Simulation summary

crystal	case	theory	remark	shortest Hf-O bond distance [Å]	largest bonded Hf–O distance [Å]	shortest Hf-F bond distance [Å]	largest bonded Hf–F distance [Å]
a-HfO₂ (6.7 F/nm²)	surface Hf atom (bonded to 3 O and 4 F; 2.7 Å below the surface's top heavy atom)	r2SCAN+rVV10	one small patch, and a learned potential made the glass; the surface is metastable, as it has a lower form	1.96	2.03	2.16	2.44